First-principles data

formula & symmetry & measured & theory & result \\
\hline
LaCoSi3 & I4mm & - & r2SCAN meta-GGA & electron–phonon coupling constant λ 0.39; percentage of the electron-phonon coupling constant λ from the three lowest branches 17 %; T_c 0.40 K; anisotropic superconducting transition temperature 0.60 K; Tc (McMillan) 0.46 K; Allen–Dynes T_c 0.47 K \\
tetragonal LaAu₃In₄ & P4/mmm & - & PBEsol + spin-orbit coupling & electron–phonon coupling constant λ 0.49; percentage of the electron-phonon coupling constant λ from the three lowest branches 31 %; T_c 0.47 K; anisotropic superconducting transition temperature 0.48 K; Tc (McMillan) 0.55 K; Allen–Dynes T_c 0.56 K \\
B2 MnNi & Pm-3m & - & DFT (PBEsol) & spin-resolved e-ph coupling parameter λ (minority spin) 0.43; electron–phonon transport coupling constant λ_tr for minority-spin carriers 0.47 \\
HfNiAu & I4mm & - & r2SCAN meta-GGA & electron–phonon coupling constant λ 0.22; percentage of the electron-phonon coupling constant λ from the three lowest branches 37 %; T_c 0.00 K; anisotropic superconducting transition temperature 0.00 K; electronic heat capacity coefficient renormalised by electron-phonon coupling 2.9 mJ/(K² mol of formula units); electronic density of states N(E_F) for both spin directions 0.34 per eV per atom \\
orthorhombic TiRhSi & Pnma & - & r2SCAN meta-GGA & electron–phonon coupling constant λ 0.72; percentage of the electron-phonon coupling constant λ from the three lowest branches 19 %; T_c 6.2 K; anisotropic superconducting transition temperature 6.7 K; Tc (McMillan) 6.6 K; Allen–Dynes T_c 6.8 K \\
Ba3Pd2Zn2 & Immm & - & r2SCAN meta-GGA & electron–phonon coupling constant λ 0.49; percentage of the electron-phonon coupling constant λ from the three lowest branches 28 %; T_c 0.51 K; anisotropic superconducting transition temperature 0.53 K; Tc (McMillan) 0.58 K; Allen–Dynes T_c 0.59 K \\
hexagonal NbCu₂ & P6/mmm & - & r2SCAN meta-GGA & electron–phonon coupling constant λ 0.19; percentage of the electron-phonon coupling constant λ from the three lowest branches 39 %; T_c 0.00 K; anisotropic superconducting transition temperature 0.00 K; electronic heat capacity coefficient renormalised by electron-phonon coupling 2.1 mJ/(K² mol of formula units); electronic density of states N(E_F) for both spin directions 0.25 per eV per atom \\
orthorhombic Zr₄GaC₂ & Cmcm & - & r2SCAN meta-GGA & electron–phonon coupling constant λ 0.37; percentage of the electron-phonon coupling constant λ from the three lowest branches 16 %; T_c 0.24 K; anisotropic superconducting transition temperature 0.26 K; Tc (McMillan) 0.28 K; Allen–Dynes T_c 0.29 K \\
orthorhombic ZrNbP & Pnma & - & r2SCAN meta-GGA & electron–phonon coupling constant λ 0.36; percentage of the electron-phonon coupling constant λ from the three lowest branches 10 %; T_c 0.20 K; anisotropic superconducting transition temperature 0.23 K; Tc (McMillan) 0.22 K; Allen–Dynes T_c 0.23 K \\
rhombohedral TiTe₂ (titanium ditelluride) & R-3m & - & r2SCAN meta-GGA & electron–phonon coupling constant λ 0.34; percentage of the electron-phonon coupling constant λ from the three lowest branches 26 %; T_c 0.00 K; anisotropic superconducting transition temperature 0.23 K; electronic heat capacity coefficient renormalised by electron-phonon coupling 4.3 mJ/(K² mol of formula units); electronic density of states N(E_F) for both spin directions 0.45 per eV per atom \\
tetragonal TiCu₂P & I4₁/amd & - & r2SCAN meta-GGA & electron–phonon coupling constant λ 0.46; percentage of the electron-phonon coupling constant λ from the three lowest branches 13 %; T_c 0.92 K; anisotropic superconducting transition temperature 2.6 K; Tc (McMillan) 1.1 K; Allen–Dynes T_c 1.1 K \\
famatinite-type Cu₃SbSe₄ & - & - & PBEsol + spin-orbit coupling & electron–phonon coupling constant λ 0.27; percentage of the electron-phonon coupling constant λ from the three lowest branches 25 %; T_c 0.00 K; anisotropic superconducting transition temperature 0.00 K; electronic heat capacity coefficient renormalised by electron-phonon coupling 7.2 mJ/(K² mol of formula units); electronic density of states N(E_F) for both spin directions 0.30 per eV per atom \\
orthorhombic ZrIrSi & Pnma & superconducting temperature 2.04 K (C37 (Co2Si type)) & PBEsol + spin-orbit coupling & electron–phonon coupling constant λ 0.56; percentage of the electron-phonon coupling constant λ from the three lowest branches 18 %; T_c 2.2 K; anisotropic superconducting transition temperature 2.3 K; Tc (McMillan) 2.5 K; Allen–Dynes T_c 2.5 K \\
rhombohedral InTi₃Se₆ & R-3 & - & r2SCAN meta-GGA & electron–phonon coupling constant λ 0.35; percentage of the electron-phonon coupling constant λ from the three lowest branches 7 %; T_c 0.00 K; anisotropic superconducting transition temperature 0.15 K; electronic heat capacity coefficient renormalised by electron-phonon coupling 14 mJ/(K² mol of formula units); electronic density of states N(E_F) for both spin directions 0.43 per eV per atom \\
orthorhombic LuNiGe₂ & Cmcm & - & r2SCAN meta-GGA & electron–phonon coupling constant λ 0.51; percentage of the electron-phonon coupling constant λ from the three lowest branches 27 %; T_c 0.89 K; anisotropic superconducting transition temperature 1.1 K; Tc (McMillan) 1.0 K; Allen–Dynes T_c 1.1 K \\
ScNiSi & Pnma & - & r2SCAN meta-GGA & electron–phonon coupling constant λ 0.36; percentage of the electron-phonon coupling constant λ from the three lowest branches 25 %; T_c 0.14 K; anisotropic superconducting transition temperature 0.16 K; Tc (McMillan) 0.16 K; Allen–Dynes T_c 0.17 K \\